DFT results

TiBi2O5 (#36) by r²SCAN => formation energy -2.1 eV per atom
calcite-type InBO3 (R-3c) by HSE => formation energy -2.1 eV per atom
nisbite (NiSb2) by r²SCAN => formation energy -0.2 eV per atom; vs lab value: formation enthalpy -74.1 kJ/mol (ε)
AlSr3HO4 (#140) by r²SCAN => formation energy -2.8 eV per atom
chalcopyrite AgInS2 (I-42d) by r²SCAN => formation energy -0.6 eV per atom
Bi15Mg32PO72 (P3) by r²SCAN => formation energy -2.1 eV per atom
Ba2Sb2S5 (#29) by r2SCAN+rVV10 => formation energy -1.3 eV per atom
Nb8Ga7ScO32 (#8) by r2SCANh => formation energy -2.7 eV per atom
MgCN3H3 (#176) by HSE => formation energy -0.5 eV per atom
ordered CuGa0.5Al0.5O2 (#10) by r2SCAN+rVV10 => formation energy -1.9 eV per atom
Cu3Ni9Ta4 (#25) by GGA-PBEsol => formation energy -0.3 eV per atom
In4K2O7 (#162) by r²SCAN => formation energy -1.8 eV per atom